HSE06 with spin-orbit coupling where it matters, at 300 K gives chalcopyrite CuAlTe2 a conduction-band DOS effective mass from HSE06 of 1.01 mₑ. HSE06 with spin-orbit coupling where it matters, at 300 K predicts that β-Li3VO4 (carriers: both) has a conduction-band DOS effective mass from HSE06 of 21.23 mₑ and a m*_DOS,h (HSE06) of 5.43 mₑ. HSE06 with spin-orbit coupling where it matters, at 300 K gives AgGaSnSe4 (space group I-4) a conduction-band DOS effective mass from HSE06 of 0.18 mₑ. HSE06 with spin-orbit coupling where it matters, at 300 K gives Tl3SiTe3 (space group P-1) a conduction-band DOS effective mass from HSE06 of 1.24 mₑ. HSE06 with spin-orbit coupling where it matters, at 300 K gives kesterite Ag2ZnGeS4 a conduction-band DOS effective mass from HSE06 of 0.20 mₑ. HSE06 with spin-orbit coupling where it matters, at 300 K predicts that ThZnAsN (space group R-3m) has a conduction-band DOS effective mass from HSE06 of 0.44 mₑ. HSE06 with spin-orbit coupling where it matters, at 300 K predicts that PtSiSb (space group Pbca) has a conduction-band DOS effective mass from HSE06 of 1.13 mₑ. HSE06 with spin-orbit coupling where it matters, at 300 K gives AgInGeSe4 (space group I-4) a conduction-band DOS effective mass from HSE06 of 0.17 mₑ. HSE06 with spin-orbit coupling where it matters, at 300 K gives stannite Cu2HgGeTe4 a conduction-band DOS effective mass from HSE06 of 0.19 mₑ. HSE06 with spin-orbit coupling where it matters, at 300 K predicts that BaSiTeO6 (space group P312) has a conduction-band DOS effective mass from HSE06 of 0.55 mₑ. HSE06 with spin-orbit coupling where it matters, at 300 K gives ZnInON (space group Pca21) (carriers: electrons) a conduction-band DOS effective mass from HSE06 of 0.14 mₑ. HSE06 with spin-orbit coupling where it matters, at 300 K predicts that wolframite-type MnMoO4 (remark: without spin-orbit coupling) has a conduction-band DOS effective mass from HSE06 of 3.00 mₑ. HSE06 with spin-orbit coupling where it matters, at 300 K gives open-framework Si (Si24) a conduction-band DOS effective mass from HSE06 of 1.29 mₑ. HSE06 with spin-orbit coupling where it matters, at 300 K predicts that BeGeN2 (space group Pna21) (carriers: electrons) has a conduction-band DOS effective mass from HSE06 of 0.37 mₑ. HSE06 with spin-orbit coupling where it matters, at 300 K predicts that Ag2BeSiS4 (space group Pc) (carriers: electrons) has a conduction-band DOS effective mass from HSE06 of 0.27 mₑ. HSE06 with spin-orbit coupling where it matters, at 300 K predicts that MgNiBr4 (space group C2/m) (carriers: electrons) (remark: without spin-orbit coupling) has a conduction-band DOS effective mass from HSE06 of 11.58 mₑ. HSE06 with spin-orbit coupling where it matters, at 300 K predicts that SiS2 (space group P21/c) (carriers: electrons) has a conduction-band DOS effective mass from HSE06 of 2.08 mₑ. HSE06 with spin-orbit coupling where it matters, at 300 K gives Cu2BeSiTe4 (space group I-42m) a conduction-band DOS effective mass from HSE06 of 0.44 mₑ. HSE06 with spin-orbit coupling where it matters, at 300 K gives tetragonal SrSnO3 (space group I4/mcm) a conduction-band DOS effective mass from HSE06 of 0.30 mₑ. HSE06 with spin-orbit coupling where it matters, at 300 K gives Cu2ZnGeTeS3 (space group Cm) a conduction-band DOS effective mass from HSE06 of 0.21 mₑ. HSE06 predicts that Sb2OSe2 (space group C2/m) has a conduction-band DOS effective mass from HSE06 of 1.14 mₑ, an n-type Fermi surface complexity factor Nv*K* from HSE06 of 6.5, a HSE06 electron effective mass along the lightest direction of 0.11 mₑ, a maximum eigenvalue of the electron effective mass tensor at the HSE06 level of 7.45 mₑ, a minimum vertical separation between the two lowest conduction bands near the CBM (HSE06) of 0.61 eV and an assured electron complexity factor (HSE06) of 6.5. HSE06 predicts that 2H-WTe2 has a conduction-band DOS effective mass from HSE06 of 1.53 mₑ, an n-type Fermi surface complexity factor Nv*K* from HSE06 of 6.2, a HSE06 electron effective mass along the lightest direction of 0.42 mₑ, a maximum eigenvalue of the electron effective mass tensor at the HSE06 level of 0.54 mₑ, a minimum vertical separation between the two lowest conduction bands near the CBM (HSE06) of 0.02 eV and an assured electron complexity factor (HSE06) of 5.9. HSE06 with spin-orbit coupling where it matters, at 300 K predicts that spinel ZnGa2O4 (space group Fd-3m) has a conduction-band DOS effective mass from HSE06 of 0.28 mₑ. HSE06 with spin-orbit coupling where it matters, at 300 K predicts that In2Sn3S7 (space group P21/m) has a conduction-band DOS effective mass from HSE06 of 1.34 mₑ. HSE06 with spin-orbit coupling where it matters, at 300 K predicts that HgGa4As4S (space group R3m) has a conduction-band DOS effective mass from HSE06 of 0.07 mₑ. HSE06 with spin-orbit coupling where it matters, at 300 K predicts that ZnAu2SnS4 (space group I-42m) has a conduction-band DOS effective mass from HSE06 of 0.09 mₑ. HSE06 with spin-orbit coupling where it matters, at 300 K gives ordered MgSe0.2S0.8 (space group I4/mmm) (carriers: electrons) a conduction-band DOS effective mass from HSE06 of 0.67 mₑ. HSE06 with spin-orbit coupling where it matters, at 300 K gives Bi5Nb3O15 (space group Pnc2) a conduction-band DOS effective mass from HSE06 of 1.23 mₑ. HSE06 with spin-orbit coupling where it matters, at 300 K gives Bi3ScMo2O12 (space group C2/c) a conduction-band DOS effective mass from HSE06 of 7.06 mₑ. HSE06 with spin-orbit coupling where it matters, at 300 K predicts that stannite Cu2ZnSiTe4 (space group I-42m) has a conduction-band DOS effective mass from HSE06 of 0.38 mₑ. HSE06 with spin-orbit coupling where it matters, at 300 K predicts that ZrGe2O6 (space group P42/mnm) has a conduction-band DOS effective mass from HSE06 of 0.84 mₑ. HSE06 with spin-orbit coupling where it matters, at 300 K gives orthorhombic SrGe2 a conduction-band DOS effective mass from HSE06 of 1.19 mₑ.